Calculated properties

* gaseous SiH2Et, name: ethyldihydridosilicon: ωB97M-V without VV10//ωB97X-D3(BJ) (remark: not checked against measurements) orientationally averaged static electronic polarizability 8.85 Å^3
* gaseous RuH(PF3), name: hydrido(trifluorophosphine)ruthenium: ωB97M-V without VV10//ωB97X-D3(BJ) (remark: not checked against measurements) orientationally averaged static electronic polarizability 9.00 Å^3
* gaseous HfCp2Me, name: bis(cyclopentadienyl)(methyl)hafnium: ωB97M-V without VV10//ωB97X-D3(BJ) (remark: not checked against measurements) orientationally averaged static electronic polarizability 23.1 Å^3
* gaseous GeCl4(PMe3), name: tetrachloro(trimethylphosphine)germanium: ωB97M-V without VV10//ωB97X-D3(BJ) (remark: not checked against measurements) orientationally averaged static electronic polarizability 22.5 Å^3
* gaseous SiH3(NH2), name: aminosilane: ωB97M-V without VV10//ωB97X-D3(BJ) (remark: not checked against measurements) orientationally averaged static electronic polarizability 5.69 Å^3
* gaseous Cu(OEt), name: ethoxocopper: ωB97M-V without VV10//ωB97X-D3(BJ) (remark: not checked against measurements) orientationally averaged static electronic polarizability 8.44 Å^3
* gaseous Ta(NtBu)H, name: (tert-butylimido)hydridotantalum: ωB97M-V without VV10//ωB97X-D3(BJ) (remark: not checked against measurements; a ground state's spin is unsure; spin-contaminated; lacks the spin-orbit correction) orientationally averaged static electronic polarizability 19.6 Å^3
* gaseous Si(NMe2)(OH), name: (dimethylamido)(hydroxo)silicon: ωB97M-V without VV10//ωB97X-D3(BJ) (remark: not checked against measurements) orientationally averaged static electronic polarizability 10.5 Å^3
* gaseous ZrCp(NH2), name: amido(cyclopentadienyl)zirconium: ωB97M-V without VV10//ωB97X-D3(BJ) (remark: not checked against measurements) orientationally averaged static electronic polarizability 19.2 Å^3
* gaseous SiCl2(SMe), name: dichloro(methanethiolato)silicon: ωB97M-V without VV10//ωB97X-D3(BJ) (remark: not checked against measurements) orientationally averaged static electronic polarizability 13.7 Å^3
* gaseous CBr2I, name: dibromoiodomethyl radical: ωB97M-V without VV10//ωB97X-D3(BJ) (remark: not checked against measurements) orientationally averaged static electronic polarizability 13.6 Å^3
* gaseous RuCl(CO)4, name: tetracarbonylchlororuthenium: ωB97M-V without VV10//ωB97X-D3(BJ) (remark: not checked against measurements) orientationally averaged static electronic polarizability 16.5 Å^3
* gaseous Sn(SH), name: (sulfanyl)tin: ωB97M-V without VV10//ωB97X-D3(BJ) (remark: not checked against measurements) orientationally averaged static electronic polarizability 10.8 Å^3
* gaseous ZnMe(iPr), name: isopropyl(methyl)zinc: ωB97M-V without VV10//ωB97X-D3(BJ) (remark: not checked against measurements) orientationally averaged static electronic polarizability 11.7 Å^3
* gaseous PEt2, name: diethylphosphorus: ωB97M-V without VV10//ωB97X-D3(BJ) (remark: not checked against measurements) orientationally averaged static electronic polarizability 12.1 Å^3
* gaseous GeMeCl3, name: trichloro(methyl)germane: ωB97M-V without VV10//ωB97X-D3(BJ) (remark: not checked against measurements) orientationally averaged static electronic polarizability 12.5 Å^3
* gaseous SO, name: sulfur monoxide: ωB97M-V without VV10//ωB97X-D3(BJ) (remark: not checked against measurements) orientationally averaged static electronic polarizability 3.48 Å^3
* gaseous HfCp2H, name: bis(cyclopentadienyl)hydridohafnium: ωB97M-V without VV10//ωB97X-D3(BJ) (remark: not checked against measurements) orientationally averaged static electronic polarizability 21.5 Å^3
* gaseous MoCl(OH), name: chloro(hydroxo)molybdenum: ωB97M-V without VV10//ωB97X-D3(BJ) (remark: not checked against measurements) orientationally averaged static electronic polarizability 9.54 Å^3
* gaseous SiMe(OSiH3), name: methyl(siloxo)silicon: ωB97M-V without VV10//ωB97X-D3(BJ) (remark: not checked against measurements) orientationally averaged static electronic polarizability 11.3 Å^3
* gaseous Mo(CO)(PH3), name: carbonyl(phosphine)molybdenum: ωB97M-V without VV10//ωB97X-D3(BJ) (remark: not checked against measurements; a ground state's spin is unsure) orientationally averaged static electronic polarizability 15.1 Å^3
* gaseous MoCl2(CO), name: carbonyldichloromolybdenum: ωB97M-V without VV10//ωB97X-D3(BJ) (remark: not checked against measurements; a ground state's spin is unsure) orientationally averaged static electronic polarizability 12.9 Å^3
* gaseous SiH2BrI, name: bromoiodosilane: ωB97M-V without VV10//ωB97X-D3(BJ) (remark: not checked against measurements) orientationally averaged static electronic polarizability 12.3 Å^3
* gaseous Zn(NHMe), name: (methylamido)zinc: ωB97M-V without VV10//ωB97X-D3(BJ) (remark: not checked against measurements) orientationally averaged static electronic polarizability 9.22 Å^3